Calculated properties

## Mn<sub>5</sub>NiO<sub>12</sub> (Cmmm, no. 65)
r²SCAN+U results
cell volume per atom: 9.1 Å^3/atom

## AuPbPdTl (P3m1, no. 156)
GGA-PBEsol results
cell volume per atom: 22.6 Å^3/atom

## GeIr<sub>2</sub>Te<sub>3</sub> (P2<sub>1</sub>, no. 4)
r²SCAN+rVV10 results
cell volume per atom: 21.1 Å^3/atom

## LuSc3Se4 (Pm-3m)
r²SCANh results
cell volume per atom: 20.8 Å^3/atom

## Bi<sub>3</sub>LaNa<sub>6</sub> (R-3m, no. 166)
HSE results
cell volume per atom: 28.7 Å^3/atom

## rocksalt AsGe
r²SCAN results
cell volume per atom: 19.4 Å^3/atom

## Cr<sub>2</sub>O<sub>6</sub>VZr (R3, no. 146)
r²SCAN results
cell volume per atom: 10.6 Å^3/atom

## B<sub>6</sub>Ba<sub>6</sub>O<sub>18</sub>SrZr (R-3, no. 148)
r²SCAN results
cell volume per atom: 14.6 Å^3/atom

## Al<sub>2</sub>Ca<sub>5</sub>Sb<sub>6</sub> (Pbam, no. 55)
r²SCAN results
cell volume per atom: 29.3 Å^3/atom

## AlNSi<sub>2</sub>Ti<sub>2</sub>Zr<sub>3</sub> (Cmcm, no. 63)
r²SCAN results
cell volume per atom: 16.0 Å^3/atom

## Ca<sub>8</sub>Pd (Fm-3m, no. 225)
GGA-PBEsol results
cell volume per atom: 37.7 Å^3/atom

## Hf₃TlN (Cmcm, orthorhombic)
r²SCAN results
cell volume per atom: 17.9 Å^3/atom

## AlAs<sub>2</sub>CdCs (Pnma, no. 62)
HSE06+D3 results
cell volume per atom: 25.5 Å^3/atom

## C<sub>2</sub>SnTi<sub>3</sub> MAX phase
r²SCAN results
cell volume per atom: 13.3 Å^3/atom

## X2-O<sub>5</sub>Sc<sub>2</sub>Si (C2/c, no. 15)
r²SCAN results
cell volume per atom: 11.7 Å^3/atom

## AlBe<sub>6</sub>CuSe<sub>8</sub> (F-43m, no. 216)
HSE results
cell volume per atom: 18.3 Å^3/atom